WTi in #38 was studied in EAM (force field), where its volume equals 16.8 Å³/atom.
antiperovskite PtCr$_3$N was studied in PET-OMat-S (machine-learned potential), where its volume equals 11.7 Å³/atom.